1. Ti4CN3 (space group C2/m), (010) surface, 4.5 Å film: DFT (PBEsol) mean distance to the closest neighbouring atom 2.052 Å, slab thickness between the outermost nuclei 3.135 Å, shortest interatomic distance 2.003 Å
2. Sr-122 (SrFe2As2) (space group I4/mmm), (101) facet, film thickness 7.5 Å: DFT (PBE) (remark: doubtful) mean distance to the closest neighbouring atom 2.455 Å, slab thickness between the outermost nuclei 5.744 Å, shortest interatomic distance 2.248 Å
3. PbCdSeTe (space group R3m), (11-20) facet, film thickness 6.5 Å: DFT (PBE) mean distance to the closest neighbouring atom 2.780 Å, slab thickness between the outermost nuclei 5.304 Å, shortest interatomic distance 2.645 Å
4. titanium (Ti), (11-20) thin film, thickness of about 7 Å, with substitution of the outermost Ti by Ta: DFT (PBEsol) mean distance to the closest neighbouring atom 2.755 Å, vertical height h between the lowest and highest atoms 5.500 Å, d_NN between a substituted site and the rest of the film 2.750 Å
5. MnNbP2 (space group P-3m1), (10-10) surface, 8.5 Å film: DFT (PBEsol) mean distance to the closest neighbouring atom 2.346 Å, slab thickness between the outermost nuclei 7.712 Å, shortest interatomic distance 2.297 Å
6. MgCd3, (0001) thin film, thickness of about 10 Å, with substitution of the outermost Mg by Li: DFT (PBEsol) mean distance to the closest neighbouring atom 3.056 Å, vertical height h between the lowest and highest atoms 7.644 Å, d_NN between a substituted site and the rest of the film 3.055 Å
7. vanadium phosphide (VP), (10-10) thin film, thickness of about 8 Å, with substitution of the outermost P by Se: DFT (PBEsol) mean distance to the closest neighbouring atom 2.339 Å, vertical height h between the lowest and highest atoms 7.647 Å, d_NN between a substituted site and the rest of the film 2.515 Å
8. wurtzite GaAs (space group P63mc), (10-10) surface, 13.8 Å film: DFT (PBEsol) mean distance to the closest neighbouring atom 2.424 Å, slab thickness between the outermost nuclei 12.03 Å, shortest interatomic distance 2.360 Å
9. cobalt (Co) (space group Fm-3m), (111) facet, film thickness 12.0 Å: DFT (PBEsol) mean distance to the closest neighbouring atom 2.406 Å, slab thickness between the outermost nuclei 9.916 Å, shortest interatomic distance 2.396 Å
10. hexagonal tungsten disilicide (space group P6_222), (0001) facet, film thickness 4.4 Å: r2SCAN meta-GGA mean distance to the closest neighbouring atom 2.528 Å, slab thickness between the outermost nuclei 2.405 Å, shortest interatomic distance 2.528 Å
11. HfTi (space group Cm), (010) facet, film thickness 9.2 Å: DFT (PBEsol) mean distance to the closest neighbouring atom 2.833 Å, slab thickness between the outermost nuclei 7.543 Å, shortest interatomic distance 2.753 Å
12. Pb3S2Se (space group I4/mmm), (110) facet, film thickness 6.0 Å: DFT (PBEsol) mean distance to the closest neighbouring atom 2.695 Å, slab thickness between the outermost nuclei 2.801 Å, shortest interatomic distance 2.651 Å
13. InGaAlAs3, (100) thin film, film thickness ca. 8 Å, Miller indices {100} in the underlying tetragonal lattice, P substitution at the outermost As positions: DFT (PBEsol) mean distance to the closest neighbouring atom 2.416 Å, vertical height h between the lowest and highest atoms 6.479 Å, d_NN between a substituted site and the rest of the film 2.353 Å
14. In2AlP3 (space group P3m1), (11-20) facet, film thickness 6.1 Å: DFT (PBEsol) mean distance to the closest neighbouring atom 2.433 Å, slab thickness between the outermost nuclei 4.654 Å, shortest interatomic distance 2.321 Å
15. 2H-WSSe, 2D slab, 3L: PBE+D3(BJ) mean distance to the closest neighbouring atom 2.453 Å, vertical height h between the lowest and highest atoms 15.76 Å, average spacing between neighboring layers 6.248 Å
16. SnCd2Se2Te (space group P-3m1), (11-20) facet, film thickness 4.2 Å: DFT (PBEsol) mean distance to the closest neighbouring atom 2.650 Å, slab thickness between the outermost nuclei 2.900 Å, shortest interatomic distance 2.613 Å
17. InPN2 (space group P3m1), 2D slab, thickness 1 layer: PBE+D3(BJ) mean distance to the closest neighbouring atom 1.812 Å, vertical height h between the lowest and highest atoms 3.720 Å, lattice parameter along the a axis 2.999 Å
18. ThCu2, (10-11) thin film, thickness of about 10 Å, with substitution of the outermost Cu by Al: DFT (PBEsol) mean distance to the closest neighbouring atom 2.642 Å, vertical height h between the lowest and highest atoms 7.772 Å, d_NN between a substituted site and the rest of the film 2.479 Å
19. ZnHgTe2 (space group R3m), (11-20) surface, 11.3 Å film: DFT (PBE) mean distance to the closest neighbouring atom 2.698 Å, slab thickness between the outermost nuclei 9.770 Å, shortest interatomic distance 2.625 Å
20. hexagonal tungstic oxide (space group P6/mmm), (11-20) facet, film thickness 12.3 Å: DFT (PBEsol) mean distance to the closest neighbouring atom 1.900 Å, slab thickness between the outermost nuclei 10.61 Å, shortest interatomic distance 1.850 Å
21. Co2NiSi6 (space group Immm), (100) facet, film thickness 5.7 Å: DFT (PBEsol) mean distance to the closest neighbouring atom 2.286 Å, slab thickness between the outermost nuclei 3.781 Å, shortest interatomic distance 2.276 Å
22. rock salt indium monotelluride, (001) facet, film thickness 12.6 Å: DFT (PBE) mean distance to the closest neighbouring atom 3.065 Å, slab thickness between the outermost nuclei 10.11 Å, shortest interatomic distance 3.035 Å
23. Nb2AsP (space group Imm2), (010) facet, film thickness 8.5 Å: DFT (PBEsol) mean distance to the closest neighbouring atom 2.506 Å, slab thickness between the outermost nuclei 7.025 Å, shortest interatomic distance 2.450 Å
24. TaNbSe8 (space group P422), (100) facet, film thickness 5.9 Å: DFT (PBEsol) mean distance to the closest neighbouring atom 2.438 Å, slab thickness between the outermost nuclei 4.088 Å, shortest interatomic distance 2.391 Å